Calculated properties

| formula | space group | case | method | result |
|---|---|---|---|---|
| Ni3CoO7 | P-1 | - | r2SCAN | crystallographic density Dx 5.97 g/cm³; E_coh 4.49 eV atom⁻¹; electronic density of states at the Fermi level N(EF) 0.32 per eV per atom |
| Tl2NiMnO6 | P21/c | (100) surface | r²SCAN+U | surface energy per unit area 1.26 J/m^2 |
| BeZn3Al4Sb4Te4 | Pm | - | r²SCAN+rVV10 | formation energy -0.36 eV atom⁻¹ |
| Cs2GeO3 | P63 | - | r2SCAN | computed smallest direct gap 2.67 eV |
| orthorhombic La3Ru4Ir4B6 | No. 69 | - | r2SCAN | shear modulus 108 GPa; Young's modulus of elasticity 276 GPa |
| orthorhombic Ba3Be4Si4B4O21 | No. 31 | - | r2SCAN | shear modulus 73 GPa; Young's modulus of elasticity 174 GPa |
| trigonal Ca3Y3Bi2Se4 | No. 164 | (01-13) face | r²SCAN+rVV10 | surface energy per unit area 0.72 J/m^2 |
| monoclinic Cs3NiO2(O2) | No. 14 | - | r²SCAN+U | cell volume per atom 25.6 Å³/atom |
| tetragonal AgBr2 | No. 129 | - | rev-vdW-DF2 | total magnetic moment per atom 0.00 μB/atom |
| orthorhombic SbBrCl2 | No. 62 | - | HSE06+D3 | cell volume per atom 29.3 Å³/atom |
| hexagonal LuMn3B2 | No. 191 | - | r2SCAN | formation energy -0.35 eV atom⁻¹ |
| wurtzite GeSi | P63mc | - | HSE06, on the structure from r²SCAN+rVV10 | electronic contribution to the relative permittivity at the HSE06 level 11.98 |
| TaPd4 | I4/m | - | r2SCAN | lowest principal value of ρe-ph at 300 K from the r2SCAN functional 32.52 μΩ·cm; ρ_max/ρ_min over crystal directions in r2SCAN 1.06; phonon-limited resistivity at 77 K from the Ziman formula (r2SCAN) 5.85 μΩ·cm; temperature coefficient of the phonon-limited resistivity at 300 K in r2SCAN 0.355 % per K; Drude mean free time of electrons at 300 K from the r2SCAN functional 11.2 fs; unscreened plasma frequency ωp from the r²SCAN functional 3.59 eV |
| tetragonal CdAl2SnSb4 | No. 82 | - | r²SCAN+rVV10 | crystallographic density Dx 5.08 g/cm³; energy above the convex hull of competing phases 9 meV per atom; E_coh 3.07 eV atom⁻¹ |
| Bi12TiO20 | I23 | (211) surface | r2SCAN | surface energy per unit area 0.58 J/m^2 |
| monoclinic TlSb3S5 | No. 14 | - | DD-RSH-CAM with spin-orbit coupling | computed excess of the smallest direct bandgap over the fundamental bandgap at the DD-RSH-CAM level 0.06 eV |
| trigonal NaLiCu2Sn4Te4Se2 | No. 156 | - | HSE06 | cell volume per atom 26.7 Å³/atom |
| orthorhombic AgCu2PSe4 | No. 31 | - | r2SCAN | shear modulus 23 GPa; Young's modulus of elasticity 61 GPa |
| monoclinic Hf3Ti7O20 | No. 14 | (301) face | r2SCAN | surface energy per unit area 1.03 J/m^2 |
| monoclinic Cu2HgSnTe3S | No. 8 | - | r²SCAN+rVV10 | bulk modulus 56 GPa |
| tetragonal PtPaSe | No. 129 | - | r²SCAN+rVV10 | bulk modulus 119 GPa |
| Sn6Bi3Sb | R3m | - | r²SCAN+rVV10 | bulk modulus 50 GPa |
| tetragonal Tc2CuIn8 | No. 123 | - | PBEsol | cell volume per atom 22.3 Å³/atom |
| triclinic Mg11Cu2Sb8 | No. 2 | - | HSE06 | computed smallest direct gap 0.86 eV |